Formula & Symmetry & Case & Method & Result \\
\hline
rhombohedral barium titanate & R3m & silicon substituting for oxygen, 1 out of 21 & r2SCAN+D3(BJ) & total spin moment per cell 2 μ_B; largest single-site spin moment (m_max) 0.712 μ_B \\
C40 tungsten disilicide & - & aluminum substituting for tungsten, 1 out of 9 & r2SCAN meta-GGA & theoretical HOMO-LUMO energy gap ΔEHL 0.000 eV \\
tetragonal BaMgPt2Al & I-4m2 & (100) surface, 8.6 Å thick film & MVS & electron work function 3.26 eV \\
L12 VCo3 & - & palladium substituting for vanadium, 1 out of 8 & DFT (PBEsol) & N(E) within ~0.4 eV of EF 1.239 states/eV per atom \\